compound, symmetry, method, frequency of the lowest Γ-point optical mode (negative values denote imaginary frequencies) [1/cm]
Co3Ta, I4/mmm, r²SCAN, 176.1